Simulation summary

Hg5S3SeTe (R3m)
functional: r2SCAN meta-GGA
formation energy per atom: -0.05 eV atom⁻¹

IrSbTe (Pmn2_1)
functional: HSE06 hybrid DFT
remark: doubtful: it includes the strain energy of another functional's geometry
formation energy per atom: -0.62 eV atom⁻¹

Sc2H2IBr3 (P3m1)
functional: r2SCAN+D3(BJ)
formation energy per atom: -1.58 eV atom⁻¹

HMnOF (Cmc2_1)
functional: r2SCAN meta-GGA
formation energy per atom: -2.00 eV atom⁻¹

Pb2SnZnSe4 (Pm)
functional: HSE06 hybrid DFT
formation energy per atom: -0.52 eV atom⁻¹

Fe-Pt-Ni compound Fe2Pt5Ni3 (C2/m)
functional: MACE-MPA-0 (machine-learned potential)
formation energy per atom: -0.14 eV atom⁻¹

Y-Pt-Zn compound Y3PtZn2 (P-3m1)
functional: LAK
remark: doubtful: it includes the strain energy of another functional's geometry
formation energy per atom: -0.71 eV atom⁻¹

Pb2CdSeO6 (Fm-3m)
functional: vdW-DF-cx
formation energy per atom: -0.84 eV atom⁻¹

LuTaN2 (lutetium tantalum nitride) (P6_3/mmc)
functional: GGA-PBEsol
formation energy per atom: -1.71 eV atom⁻¹

Rb2LiMnH6 (rubidium lithium manganese hydride) (P-3m1)
functional: MS-B86bl
formation energy per atom: -0.21 eV atom⁻¹

Ge2BiSc3Te8 (Pm)
functional: DFT-LDA
remark: doubtful: it includes the strain energy of another functional's geometry
formation energy per atom: -0.70 eV atom⁻¹

ordered AlP0.75As0.25 (R3m)
functional: HSE06 hybrid DFT
remark: doubtful: it includes the strain energy of another functional's geometry
formation energy per atom: -0.70 eV atom⁻¹

Ba-Mg-Bi compound Ba2MgBi2 (Cmc2_1)
functional: r2SCAN meta-GGA
formation energy per atom: -1.03 eV atom⁻¹

Ru-Co-Ag compound Ru2Co3Ag3 (Pmm2)
functional: SevenNet-l3i5 (machine-learned potential)
formation energy per atom: 0.47 eV atom⁻¹

InBiSb2S3Te3 (Cm), Cm order with 100% unlike pairs
functional: vdW-DF3-opt1
remark: doubtful: it includes the strain energy of another functional's geometry
formation energy per atom: -0.28 eV atom⁻¹

ordered TiGa0.5Al1.5 (R-3m)
functional: GGA-PBEsol
formation energy per atom: -0.35 eV atom⁻¹

Sr2CuGe (strontium copper germanide) (R3m)
functional: r2SCAN meta-GGA
formation energy per atom: -0.42 eV atom⁻¹

Nb-Cd compound NbCd3 (Pm-3m)
functional: RPA@r2SCAN
formation energy per atom: 0.07 eV atom⁻¹

Zn-Ir-Pt compound Zn6IrPt (P4/mmm)
functional: SevenNet-l3i5 (machine-learned potential)
formation energy per atom: -0.31 eV atom⁻¹

MgHgZn3S5 (magnesium mercury zinc sulfide) (Imm2)
functional: PET-MAD-S 1.6 (machine-learned potential)
formation energy per atom: -0.98 eV atom⁻¹

Au-Ag-Ga compound Au4AgGa (Cmmm)
functional: MS-PBEl
formation energy per atom: -0.09 eV atom⁻¹

La3LuIn4 (P4/mmm)
functional: GGA-PBEsol
formation energy per atom: -0.51 eV atom⁻¹

Ti3Sb (titanium antimonide) (Cmcm)
functional: WC
remark: doubtful: it includes the strain energy of another functional's geometry
formation energy per atom: -0.38 eV atom⁻¹

KInS2 (C2)
functional: PET-MAD-S 1.6 (machine-learned potential)
formation energy per atom: -1.10 eV atom⁻¹

Zr4Pt7Ge6 (zirconium platinum germanide) (Im-3m)
functional: r2SCAN meta-GGA
formation energy per atom: -0.76 eV atom⁻¹

Hf3Si2 (hafnium silicide) (P4/mbm)
functional: optB86b-vdW
formation energy per atom: -0.81 eV atom⁻¹

Ta-Nb-Cr-Mo compound Ta8Nb2CrMo (I4/mmm)
functional: SevenNet-0 (machine-learned potential)
formation energy per atom: -0.05 eV atom⁻¹

PbCd4S5 (I4/mmm)
functional: HSE06 hybrid DFT
remark: doubtful: it includes the strain energy of another functional's geometry
formation energy per atom: -0.56 eV atom⁻¹

Sn2Ba4SO7 (C2/m)
functional: HSE06 hybrid DFT
formation energy per atom: -2.17 eV atom⁻¹

YAsS (Pnma)
functional: WC
remark: doubtful: it includes the strain energy of another functional's geometry
formation energy per atom: -1.68 eV atom⁻¹

Al4P3Bi (I-42m)
functional: r2SCAN+D4
remark: doubtful: it includes the strain energy of another functional's geometry
formation energy per atom: -0.48 eV atom⁻¹

WSbBi (I4/mmm)
functional: SCAN+rVV10
remark: doubtful: it includes the strain energy of another functional's geometry
formation energy per atom: 0.23 eV atom⁻¹